Calculated properties

Calculations on a self-supporting film (orientation (111), thickness 1.24 nm) of nickel disilicide (space group Fm-3m) (12-atomic-layer slab, Si-terminated on both sides, unrelaxed spacing of 0.78 Å to the subsurface Ni layer, ordered N adlayer of 8 atoms/nm² on the top surface) with r2SCAN meta-GGA (remark: the adsorbed layer is unstable against desorbing as molecules) yield an adsorbate height h_N measured from the film's topmost atom of 0.64 Å, a minimum distance between adsorbed N and its nearest Si neighbor of 1.70 Å and a minimum distance between adsorbed N and its nearest Ni neighbor of 1.96 Å.
Calculations on a self-supporting film (orientation (110), thickness 2.94 nm) of molybdenum disilicide (space group I4/mmm) (13 atomic planes, ordered array of 5.6 N adatoms per nm² on the upper surface) with r2SCAN meta-GGA yield an adsorbate height h_N measured from the film's topmost atom of 0.93 Å and a minimum distance between adsorbed N and its nearest Si neighbor of 1.72 Å.
With r2SCAN meta-GGA, we obtain for a self-supporting film (orientation (100), thickness 1.1 nm) of cobalt monosilicide (space group P2<sub>1</sub>3) (20 atomic layers, both surfaces ending in Co/Si, truncated 0.87 Å above the next Co/Si layer, ordered top-side N adsorbate layer, 5.2 × 10¹⁴ atoms/cm²) (remark: magnetic here, unlike the bulk, perhaps spuriously; the adsorbed layer is unstable against desorbing as molecules) an adsorbate height h_N measured from the film's topmost atom of 0.91 Å, a minimum distance between adsorbed N and its nearest Si neighbor of 1.74 Å and a minimum distance between adsorbed N and its nearest Co neighbor of 1.91 Å.